DFT results

r2SCAN+rVV10 gives Y-doped wurtzite GaN with Y on 33.3% of cation sites ((0001) film, ε_xx = ε_yy = -2%, single SQS cell (Ga32Y16N48)) (remark: not checked against measurements) a static permittivity perpendicular to c (at fixed strain) of 11.47 and a static permittivity along c (at fixed strain) of 13.65. ωB97X-D3(BJ) predicts that gaseous CBr2⁻ (doublet, anion of: dibromomethylene) has a Hirshfeld charge on the C atom of -0.36 e, a Hirshfeld charge on each Br atom of -0.32 e, a Hirshfeld spin population on the C atom of 0.81 and a Hirshfeld spin population on each Br atom of 0.09. RPBE on r2SCAN+rVV10 geometries predicts that a (001)-oriented ferroelectric PbTiO3 film (P4mm) sandwiched between short-circuited iridium-terminated IrAl(001) electrodes (monodomain ferroelectric of 17 cation planes with PbO terminations, CsCl-type IrAl epitaxially strained to it, atomically sharp interfaces) (remark: the same calculation in r2SCAN+rVV10 missed its lab check; the electrode is strained by up to 8.3%; sensitive to the k-mesh; includes any change in the interface's bonding) has a change in the electron barrier on polarization switching (pointing away from the electrode minus toward it) of 0.03 eV. ωB97X-D3(BJ) gives gaseous Rh(Me-amd)2⁺ (singlet, cation of: bis(N,N'-dimethylacetamidinato)rhodium) (remark: a ground state's spin is unsure) a zero-point energy of 7.186 eV. r2SCAN+rVV10 predicts that a free-standing (0001) film of 8 cation layers cut from α (corundum, R-3c) Al2O3 (indexed on a 4.8 × 4.8 × 13.0 Å cell, with 1 × (O replaced by 2 F) on each face per 20 Å² cell) (remark: not checked against measurements; the k-mesh can miss a band edge) has an electron affinity (from the bulk band edge, mean of both faces) of 3.38 eV. B2GP-PLYP-D3(BJ)//ωB97X-D3(BJ) predicts that gaseous SnH(NH2)2 (name: diamidohydridotin) (remark: not checked against measurements) has a vertical ionization energy of 7.43 eV, an adiabatic ionization energy of 6.60 eV, a vertical electron affinity of 1.11 eV, an adiabatic electron affinity of 1.85 eV and an anion vertical detachment energy of 2.61 eV. optB86b-vdW on r2SCAN geometries gives W in solid solution in TaSi2 in P6222, No. 180 (chemical-potential range limited by precipitation of the pure elements or by vacancies forming spontaneously, without other compounds as competing phases) (remark: the same calculation in r2SCAN missed its lab check; this route is in doubt) an equilibrium activation energy of diffusion by Ta vacancies, from its most stable site (Ta-rich) of 8.52 eV and an equilibrium activation energy of diffusion by Ta vacancies, from its most stable site (Si-rich) of 7.15 eV. r2SCAN meta-GGA gives an O atom (bonded to 1 Ga and 3 Zn; 2.81 Å from the defect) at interstitial H (charge -1; as H on metal; nearest metals Zn at 1.6 Å, Zn at 1.8 Å, Zn at 2.6 Å, Ga at 2.9 Å and Zn at 3.2 Å) in amorphous gallium-zinc oxide (1:5 Ga:Zn) (remark: not checked against measurements; a learned potential made the glass; usually not the lowest form at this charge; without the cell's charged background, about 0.2 eV higher per unit of positive charge; with the core hole its sign may differ) an initial-state O 1s binding-energy shift (relative to its element's mean in the defect-free film) of 0.17 eV and an initial-state O 1s binding-energy shift (relative to the same atom without the defect) of -0.37 eV. harmonic transition-state theory on r2SCAN+rVV10//rev-vdW-DF2 predicts that N(CH3)2* dissociation to CH3NCH2* + H* at the (111) surface of copper (remark: the same calculation in rev-vdW-DF2 missed its lab check on barriers) has a log10 of the forward rate constant in s⁻¹ (200 °C) of 4.1, a log10 of the forward rate constant in s⁻¹ (300 °C) of 5.8, a log10 of the forward rate constant in s⁻¹ (400 °C) of 7.0 and a log10 of the backward rate constant in s⁻¹ (300 °C, per site at unit coverages) of 5.7. RPBE at r2SCAN's lattice gives S on O's site next to Sn on Zn's site in wurtzite ZnO in P63mc (charge +2, C3v symmetry) (remark: further local modes may be missing) a mean distance from S to 3 Zn neighbours (for the defect's S) of 2.271 Å. harmonic transition-state theory on optB88-vdW//rev-vdW-DF2 gives the reaction SiBrI3* → SiBrI2* + I* on Si-terminated NbSi2(10-12) (remark: the same calculation in rev-vdW-DF2 missed its lab check on barriers; it probably has a faster way to split) a log10 of the forward rate constant in s⁻¹ (200 °C) of 12.3, a log10 of the forward rate constant in s⁻¹ (300 °C) of 12.3, a log10 of the forward rate constant in s⁻¹ (400 °C) of 12.3, a log10 of the backward rate constant in s⁻¹ (300 °C, per site at unit coverages) of -1.3 and a log10 of the reaction probability per collision from the gas (300 °C) of 0.0. DD-r2SCAN gives Zr on La's site in hexagonal La2O3 in P-3m1 (net spin 1 μB at charge 0 and 0 μB at charge -1) a mass-weighted displacement ΔQ between the charge states (0/-1) of 2.58 amu^½ Å and a largest displacement of an atom between the charge states (0/-1) of 0.10 Å. PBEsol on HSE06 geometries gives the model's 72 Si atoms bonded to four Si in the Si in a stack of coherent epitaxial GaP film on Si(001) (remark: atoms' shifts narrowly missed their lab check; one small model of the interface; the frozen core made Si's shifts 12% too large in test molecules) a mean initial-state Si 2p binding-energy shift (relative to the mean line inside the Si) of 0.01 eV, a lowest initial-state Si 2p binding-energy shift (relative to the mean line inside the Si) of -0.04 eV and a highest initial-state Si 2p binding-energy shift (relative to the mean line inside the Si) of 0.06 eV. rev-vdW-DF2 gives adsorbed Ru(CO)2 on Ru(0001) a net Bader charge on the adsorbate of -0.89 e, a work function change on adsorption (one adsorbate per 1.02 nm²) of -0.07 eV and a highest harmonic wavenumber of the adsorbate of 1517 cm-1. r2SCAN ΔSCF predicts that an O atom (bonded to 1 Hf at 2.01 Å and 2 W at 2.02 to 2.09 Å; 2.6 Å from the defect's centre; 1.6 Å into the monoclinic HfO2(010) from the electrode's outer plane) at interstitial N (1.7 Å into the monoclinic HfO2(010) from the electrode's outer plane) in a stack of monoclinic HfO2(010) between W(110) electrodes with 5.6 more O per nm² (remark: atoms' shifts narrowly missed their lab check; one small model of the interface; atoms move off their sites; the shift's zero is unsure by a few tenths of an eV) has a core-level O 1s binding-energy shift (relative to the mean line 3 to 5.5 Å from the metal in the monoclinic HfO2(010) without the defect) of -0.85 eV. rev-vdW-DF2 with spin-orbit coupling gives 4-layer MoSe2 with AbA BcB CaC AbA stacking (stacking sequence read from the bottom up, capital letters denote anions) (remark: not checked against measurements) a mean electrostatic potential at layer 2's atoms minus layer 1's (from the bottom) of -43.7 mV, a mean electrostatic potential at layer 3's atoms minus layer 2's (from the bottom) of -55.0 mV and a mean electrostatic potential at layer 4's atoms minus layer 3's (from the bottom) of -63.4 mV. optB88-vdW//rev-vdW-DF2 predicts that CH3CO* dissociation to CH2CO* + H* at the (111) surface of iridium (remark: the same calculation in rev-vdW-DF2 missed its lab check) has an activation barrier from the adsorbed reactant of 1.08 eV. rev-vdW-DF2 predicts that the reaction Al(C2H5)2Br* → Al(C2H5)2* + Br* on Al-terminated γ-TiAl(110) (remark: a reactant or product has no intact minimum; further bonds break past the saddle) has a Al-Br distance in the transition state (breaking bond) of 3.27 Å, a magnitude of the transition state's imaginary frequency (rigid slab) of 13 cm-1, a net Bader charge on the adsorbate in the transition state of -1.33 e and a zero-point correction to the forward barrier of -0.01 eV. B2GP-PLYP-D3(BJ)//ωB97X-D3(BJ) predicts that the dissociation of an isolated TeF6 molecule into TeF5 and F⁻ upon capture of a free electron (remark: not checked against measurements) has a thermochemical threshold energy at 0 K of 0.86 eV. DFT (PBEsol) predicts that the ledge along [010] on the (100)-oriented surface of Rh in Fm-3m, No. 225 (stepped (701) face without reconstruction, monolayer steps, 13.2 Å terrace width, 11-coordinate Rh atom counting bonds up to 3.20 Å) has an outward displacement from the bulk site (normal to the vicinal surface) of 0.03 Å, a mean change in its bond lengths from the bulk of -0.8 % and a centre of its occupied d states (relative to the Fermi level) of -3.00 eV. transition-state theory on r2SCAN+rVV10 predicts that tetrakis(dimethylamido)hafnium adsorbed on a full inhibitor layer of aniline (bound by aniline + OH* → C6H6N* + H2O; 4.2 per nm²) on a-HfO2 with a surface OH coverage of 6.7 per nm² (supercell area of 1.19 nm²) (remark: not checked against measurements; one patch of a glass that a learned potential made; with estimated vibrations) has a log10 of the rate constant of molecular desorption in s⁻¹ (150 °C) of 11.9. DFT-LDA gives polar orthorhombic (Pca21) ZrO2 with Sc on 12.5% of the cation sites and F on 6.25% of the anion sites (stress-free, single Zr28Sc4O60F4 special quasirandom structure, collective polarization reversal through the nonpolar tetragonal intermediate) (remark: the same calculation in r2SCAN+rVV10 missed its lab check; real films switch at far lower fields) an intrinsic coercive field from the path's steepest slope (forward) of 12.2 MV/cm and an intrinsic coercive field from the path's steepest slope (backward) of 11.3 MV/cm. RPBE gives a Si dangling bond back-bonded to three N atoms near the interface of Si3N4 on the polar faces of GaN (5.1 Å into the amorphous Si3N4 from interface 2, the N face, (000-1), of GaN against Si3N4, total charge 0, reaction: Si• + HF → Si-F + H) (remark: one path at one site in one model; the start was held apart, and is no minimum; a higher saddle may be missing; more than one step, with one saddle converged; the path dips below its start; not checked against measurements) a forward barrier of 0.38 eV. ωB97X-D3(BJ) predicts that gaseous SbBr⁺ (doublet, cation of: antimony monobromide) has a Hirshfeld charge on the Sb atom of 0.84 e, a Hirshfeld charge on the Br atom of 0.16 e, a Hirshfeld spin population on the Sb atom of 0.88 and a Hirshfeld spin population on the Br atom of 0.12.